crystal; space group; case; method; remark; result
InRu4Hf5(101) surface; P4/mmm; slab thickness = 9.4 Å; GGA-PBEsol; -; electronic DOS in a window of about ±0.2 eV centered on the Fermi energy 0.766 states/eV per atom
Ni2Mo(11-20) surface; P6/mmm; slab thickness = 10.1 Å; HSE; -; electronic DOS in a window of about ±0.2 eV centered on the Fermi energy 0.808 states/eV per atom
Ag4In; R-3m; (10-11) surface, 5.1 Å film; HSEsol; -; electronic DOS in a window of about ±0.2 eV centered on the Fermi energy 0.263 states/eV per atom
Al2Ag4La; -; thin (100)-oriented layer, ≈10-Å-thick layer, indices in the ordered crystal's lattice basis; GGA-PBEsol; doubtful; electronic DOS in a window of about ±0.2 eV centered on the Fermi energy 0.526 states/eV per atom
NiCo3Ir(11-20) surface; R3m; slab thickness = 3.8 Å; LDA; -; "electronic DOS in a window of about ±0.2 eV centered on the Fermi energy 1.625 states/eV per atom; degree of spin polarisation around EF -46.36 %; largest local magnetic moment (spin contribution) 1.907 μB"
PtRh2; I4/mmm; -; GGA-PBEsol; -; "electronic DOS in a window of about ±0.2 eV centered on the Fermi energy 1.517 states/eV per atom; ⟨vF⟩ 4.410 10⁵ m/s; G_Hill 146.7 GPa; modulus of elasticity (Hill average) 377.3 GPa; elastic stiffness coefficient c11 518.9 GPa; elastic stiffness coefficient c12 151.8 GPa"
Pd2Mg(010) surface; Pnma; slab thickness = 8.2 Å; r²SCAN; -; electronic DOS in a window of about ±0.2 eV centered on the Fermi energy 0.280 states/eV per atom
Pt2IrLa3(100) surface; C2/m; slab thickness = 13.7 Å; HSE; -; electronic DOS in a window of about ±0.2 eV centered on the Fermi energy 0.507 states/eV per atom